DFT results

- α-cristobalite SiO₂(101) surface with 4.9 single silanol groups per nm², surface O atom (bonded to H and Si, and to Ga of the adsorbate; donating an H bond to O; level with the adsorbate-free surface's top heavy atom) beside intact adsorbed Ga2Cl6, surface coverage 0.61 nm⁻²: r2SCAN+rVV10 (remark: partly dissociated, with a bond stretched by over 18%) bond length d(O-H) 0.98 Å, bond length d(O-Si) 1.70 Å, O–Ga bond length to the adsorbate 1.98 Å, hydrogen-bond distance from the donated H to the O acceptor 2.15 Å